Computed values

| Formula | Symmetry | System | Functional | Lowest q = 0 optical phonon frequency ν<sub>opt</sub> (minus sign if imaginary) [cm⁻¹] |
|---|---|---|---|---|
| Mg<sub>2</sub>Hg<sub>2</sub>Se<sub>3</sub>Te | R3m | -2% (11-20) biaxial strain | r²SCAN | 17.39 |
| CoNiGeSi<sub>3</sub> | R3m | under uniaxial strain of +1.6% in the [0001] direction, other dimensions fixed | SevenNet-l3i5 (machine-learned potential) | 85.47 |
| V<sub>2</sub>Ni | Fmmm | +1% (010) biaxial strain | PET-OMat-S (machine-learned potential) | 132.3 |
| Hg3ZnSe4 | R3m | +2% biaxial strain in the (11-20) plane | SG4 | 20.58 |